Sc₅As₂Se₂ (Cmce), point defect Y_Sc (next to 4 As and 2 Se), 1-in-20 replacement by r2SCAN+SOC (remark: doubtful: it includes the strain energy of another functional's geometry) -> substitution energy 0.46 eV
LN-type ZnSnO₃, point defect Ru_Zn, 1-in-8 replacement by r2SCAN+D3(BJ)-ATM -> substitution energy 3.15 eV
MgCdGe₂P₄ (I4̄), point defect Ag_Cd, 1-in-5 replacement by MS-B86bl (remark: doubtful: it includes the strain energy of another functional's geometry) -> substitution energy 1.11 eV
Sn₆Ge₅Si (P3m1), point defect Al_Ge (site 2 of 5), 1-in-15 replacement by PET-OMat-S (machine-learned potential) -> substitution energy -0.02 eV
GeSb2Se2Te2 (Cm), I substituting for Te (next to 3 Ge and 3 Sb), 1 in 12 by GAM (remark: doubtful: it includes the strain energy of another functional's geometry) -> substitution energy -0.13 eV
VPd₃ (Pm3̄m), point defect Sr_V, 1-in-8 replacement by PBEsol -> substitution energy -0.30 eV
TeAsCl, point defect S_Cl in a sheet, 1-in-12 replacement by r2SCAN (remark: doubtful: it includes the strain energy of another functional's geometry) -> substitution energy 1.74 eV
Mg2Cd2Se3Te (C2), Cl substituting for Se (site 2 of 2), 1 in 12 by PBEsol -> substitution energy 0.51 eV
IrInO₄ (P2₁/c), point defect Cl_O (next to 2 In and 1 Ir), 1-in-16 replacement by MS-PBEl (remark: doubtful: it includes the strain energy of another functional's geometry) -> substitution energy 2.08 eV
τ-MnAl, point defect Zn_Mn, 1-in-16 replacement by PBEsol -> substitution energy 0.52 eV
kyanite (Al₂SiO₅), point defect Ag_Al (site 4 of 4), 1-in-8 replacement by SevenNet-l3i5+D3(BJ) (machine-learned potential) -> substitution energy 9.48 eV
rock-salt ScS (Fm3̄m), point defect Cu_Sc, 1-in-16 replacement by PET-OMat-S (machine-learned potential) -> substitution energy 2.43 eV
stannite-type Cu₂HgSiTe₄, point defect Zn_Hg, 1-in-5 replacement by r2SCAN+D3(BJ) (remark: doubtful: it includes the strain energy of another functional's geometry) -> substitution energy -0.59 eV
VPt₃Se₅Te₃ (P3m1), point defect In_Pt (site 3 of 3), 1-in-9 replacement by r2SCAN+D3(BJ) -> substitution energy 0.53 eV
WNi₆Ga (P4/mmm), point defect Al_Ga, 1-in-4 replacement by PBEsol -> substitution energy -0.45 eV
BaSr2Zn (C2/m), Cd substituting for Zn, 1 in 8 by r2SCAN -> substitution energy -0.33 eV
Y₈AuGe₅ (I4̄), point defect Ga_Ge (site 1 of 2), 1-in-10 replacement by r2SCAN+SOC (remark: doubtful: it includes the strain energy of another functional's geometry) -> substitution energy 1.14 eV
chalcopyrite AgGaSe2 (I-42d), Cd substituting for Ag, 1 in 8 by MS1 -> substitution energy 0.29 eV
Ca2RhNi3Sb4 (C222), Fe substituting for Ni (4-fold site), 1 in 9 by MACE-MPA-0 (machine-learned potential) -> substitution energy 0.59 eV
Ti₃InN (Cmmm), point defect B_N, 1-in-6 replacement by HSE06 -> substitution energy 2.77 eV
chalcopyrite MgSiAs₂, point defect Nb_Mg, 1-in-16 replacement by LDA (remark: doubtful: it includes the strain energy of another functional's geometry) -> substitution energy 3.23 eV
Cd₂Zn₂SeTe₃ (P3m1), point defect Sb_Te (site 2 of 3), 1-in-12 replacement by r2SCAN+D3(BJ)-ATM -> substitution energy 1.54 eV
CaZnO2 (Pnma), Ag substituting for Ca, 1 in 8 by AM05 (remark: doubtful: it includes the strain energy of another functional's geometry) -> substitution energy 6.87 eV
Nb₃N (Pnma), point defect Zr_Nb (14-fold site), 1-in-24 replacement by r2SCAN -> substitution energy -0.32 eV